Calculated properties

Within r2SCAN+U, Al4NiZnO8 [F-43m] is found to have a density of 4.52 g/cm3 and a decomposition energy ΔEd (compound minus competing phases) of 31 meV/atom.

Within r2SCAN meta-GGA, AsSe2S [P1] is found to have a density of 3.54 g/cm3, a decomposition energy ΔEd (compound minus competing phases) of 43 meV/atom and an atomisation energy per atom of 2.77 eV per atom.

PdSe [P42/m] was studied in r2SCAN+rVV10, where its density equals 7.78 g/cm3, its decomposition energy ΔEd (compound minus competing phases) equals -15 meV/atom and its atomisation energy per atom equals 3.95 eV per atom. When it is measured, the density is 7.8 g/cm³.

YbSr11Ba24O36 [Pmmm] (ISPIN = 1) was studied in r2SCAN0, where its density equals 5.91 g/cm3.